formula	symmetry	case	functional	remark	result
(100) CaRh2GeP surface	I4mm	t_film = 8.0 Å	r²SCAN	-	average DOS within approximately ±0.2 eV of the Fermi level 0.573 states/eV per atom
Y2Pd4Sn	R-3m	-	PET-OMat-S (machine-learned potential)	without LO-TO splitting	top zone-centre optical mode 180 cm⁻¹
(010) Ca5As4P4 surface	C2/m	t_film = 6.0 Å	HISS	-	E_vac − E_CBM 1.87 eV
δ′-SrSiO3	-	Ge replacing Si (Ge(Si)) (site 1 of 2), 1 in every 8 substituted	HSE	-	a-axis lattice constant 7.501 Å; unit cell dimension b 6.124 Å; unit-cell parameter c 13.51 Å; average distance from the dopant site to its 4 nearest neighbors 1.754 Å; change in average atomic volume 0.955 %
CaYSeS	R3m	neutral Y interstitial (Y(i)), pure-element reservoirs, 28-atom supercell	PET-OMat-S (machine-learned potential)	-	energy of formation 5.28 eV
Ta2GaC MAX phase	P63/mmc	Ge replacing C (Ge(C)), 1 in every 8 substituted	r2SCAN+SOC	-	average DOS within approximately ±0.4 eV of the Fermi level 0.385 states/eV per atom
(010) Ge4S2SeTe surface	P21/m	t_film = 9.8 Å	WC	-	E_vac − E_CBM 4.12 eV
Ba8AuIn2	C2/m	(001) surface, 22.7 Å film	r2SCAN+D4+SOC	doubtful: it includes the strain energy of another functional's geometry	surface energy per unit area 0.49 J m⁻²